When the trigonal AlGaInAs3 (11-20) surface in P3m1 (6.2 Å thick) is calculated with PBEsol+D3(BJ) (remark: doubtful: it includes the strain energy of another functional's geometry), the E_surf is 0.97 J m⁻².
We ran r²SCAN+D3(BJ) on the rhombohedral GaCdSbTe (11-20) surface in R3m (4.4 Å thick) (remark: doubtful: it includes the strain energy of another functional's geometry) and found that its E_surf is 0.41 J m⁻².
When the (110) surface of RhAuCuZn in F-43m (8.5 Å film) is calculated with HSE12s (remark: doubtful: it includes the strain energy of another functional's geometry), the E_surf is 1.40 J m⁻².
We ran DFT (LDA) on the (010) surface of Cd2HgTe3 in Pmn21 (13.8 Å film) (remark: doubtful: it includes the strain energy of another functional's geometry) and found that its E_surf is 0.24 J m⁻².
When the (11-20) surface of RuIr3 in R-3m (8.1 Å film) is calculated with TM (remark: doubtful: it includes the strain energy of another functional's geometry), the E_surf is 3.62 J m⁻².
We ran DFT-HSE06 on the cotunnite HfO2 (0 1 0) surface in Pnma (8.2 Å thick) and found that its E_surf is 1.36 J m⁻².
When the tetragonal TiTa3C4 (1 0 0) surface in I4/mmm (8.8 Å thick) is calculated with PET-OMAD-S (machine-learned potential), the E_surf is 1.71 J m⁻².
When the tetragonal CuAgCo2 (1 0 0) surface in I4/mmm (3.6 Å thick) is calculated with MACE-MPA-0 (machine-learned potential), the E_surf is 1.23 J m⁻².
We ran DFT (LDA) on the monoclinic Ni7Fe3 (1 1 0) surface in C2/m (13.4 Å thick) (remark: doubtful: it includes the strain energy of another functional's geometry) and found that its E_surf is 3.29 J m⁻².
When the (010) surface of Hf3ZrC2N2 in C2/m (6.5 Å film) is calculated with DFT-HSE06 (remark: doubtful: it includes the strain energy of another functional's geometry), the E_surf is 3.42 J m⁻².
We ran DFT-HSE06 on the orthorhombic AlCo2YC (1 0 0) surface in Cmcm (3.8 Å thick) (remark: doubtful: it includes the strain energy of another functional's geometry) and found that its E_surf is 2.02 J m⁻².
We ran DFT-HSE06 on the (311) surface of La2NiGa6 in Fm-3m (10.6 Å film) (remark: doubtful: it includes the strain energy of another functional's geometry) and found that its E_surf is 1.01 J m⁻².
When the monoclinic NbAlO4 (0 1 0) surface in C2/c (10.1 Å thick) is calculated with DFT-HSE06, the E_surf is 1.54 J m⁻².
When the trigonal NiPd (11-20) surface in P3m1 (6.6 Å thick) is calculated with SevenNet-l3i5 (machine-learned potential), the E_surf is 1.60 J m⁻².
When the monoclinic PdGeBi (1 0 0) surface in C2/m (8.8 Å thick) is calculated with optPBE-vdW (remark: doubtful: it includes the strain energy of another functional's geometry), the E_surf is 0.56 J m⁻².
We ran DFT (LDA) on the (11-20) surface of CuH in P63mc (4.2 Å film) (remark: doubtful: it includes the strain energy of another functional's geometry) and found that its E_surf is 0.85 J m⁻².
When the hexagonal Au2ScMgSi2 (11-20) surface in P-6m2 (4.2 Å thick) is calculated with DFT-PBEsol, the E_surf is 1.43 J m⁻².
When the hexagonal GaZn2Rh (0001) surface in P63/mmc (4.0 Å thick) is calculated with DFT-r2SCAN, the E_surf is 1.24 J m⁻².
When the monoclinic W5V4 (0 0 1) surface in C2/m (6.5 Å thick) is calculated with MACE-MPA-0 (machine-learned potential), the E_surf is 3.79 J m⁻².
We ran DFT-HSE06 on the trigonal LaLi2NaP2 (11-20) surface in P-3m1 (8.6 Å thick) and found that its E_surf is 0.88 J m⁻².
We ran DFT-r2SCAN on the tetragonal CuYbAs2 (1 0 0) surface in P4/nmm (9.7 Å thick) (remark: doubtful) and found that its E_surf is 1.11 J m⁻².
We ran DFT-HSE06 on the tetragonal Mo2WTa3 (1 1 0) surface in P4/mmm (6.8 Å thick) (remark: doubtful: it includes the strain energy of another functional's geometry) and found that its E_surf is 3.18 J m⁻².
When the tetragonal Rh5ZrSc4 (1 1 0) surface in P4/mmm (9.1 Å thick) is calculated with DFT-PBEsol, the E_surf is 1.79 J m⁻².
When the monoclinic Fe2YLaCGe2 (0 1 0) surface in Cm (10.0 Å thick) is calculated with DFT-PBEsol, the E_surf is 2.01 J m⁻².
When the cubic InZnPd2 (1 1 0) surface in Fm-3m (11.1 Å thick) is calculated with r²SCAN+D3(BJ), the E_surf is 1.45 J m⁻².
We ran mBEEF on the monoclinic RbCsO2Cl (0 1 0) surface in Cm (4.9 Å thick) (remark: doubtful: it includes the strain energy of another functional's geometry) and found that its E_surf is 0.21 J m⁻².
When the cubic Sr2NF (0 0 1) surface in Fd-3m (5.3 Å thick) is calculated with DFT-r2SCAN, the E_surf is 0.52 J m⁻².
We ran DFT (LDA) on the monoclinic GaBaLiP2 (1 0 0) surface in C2/m (21.6 Å thick) (remark: doubtful: it includes the strain energy of another functional's geometry) and found that its E_surf is 1.00 J m⁻².
We ran SCAN+rVV10 on the tetragonal TaKN2 (1 1 0) surface in I-42d (4.1 Å thick) (remark: doubtful: it includes the strain energy of another functional's geometry) and found that its E_surf is 1.86 J m⁻².
When the orthorhombic In2IrO6 (0 0 1) surface in Pnnm (13.1 Å thick) is calculated with MACE-MPA-0 (machine-learned potential), the E_surf is 1.10 J m⁻².
When the tetragonal TaHfN (1 0 0) surface in P4/nmm (6.5 Å thick) is calculated with vdW-DF-cx (remark: doubtful: it includes the strain energy of another functional's geometry), the E_surf is 3.04 J m⁻².
We ran BLYP on the tetragonal WRh2O6 (0 0 1) surface in P42/mnm (18.0 Å thick) (remark: doubtful: it includes the strain energy of another functional's geometry) and found that its E_surf is 1.19 J m⁻².